* BSeF in Amm2: rVV10 calculated band gap 1.88 eV
* HfNbV2C4 in P2/m, on the lattice of HfNbTi2C4: HSEsol+SOC calculated band gap 0.00 eV
* L13 Pt3Cu: r2SCAN lattice constant a 5.446 Å, lattice constant b 7.734 Å, lattice constant c 2.747 Å, density 18.62 g/cm³, mean distance to the nearest neighbour 2.723 Å
* MgSn5 in P-62m, +1.5% uniaxial strain along [0001]: PBEsol density of states within about 0.2 eV of the Fermi level 0.500 states/eV per atom, uniaxial stress, positive in tension 1.047 GPa
* HfZr4 in I4/m: r2SCAN energy of formation 0.06 eV per atom
* ordered Hf1.5Zr0.5MoN3 in P-6m2: SCAN (remark: doubtful: it includes the strain energy of another functional's geometry) energy of formation -1.23 eV per atom
* Mg2LaHgP3 in P63/mmc, -1.2% uniaxial strain along [11-20]: r2SCAN energy relative to the unstrained cell 1.015 meV/atom, uniaxial stress, positive in tension -1.231 GPa
* Zr3InB in Pm-3m: r2SCAN+SOC density of states within about 0.2 eV of the Fermi level 0.537 states/eV per atom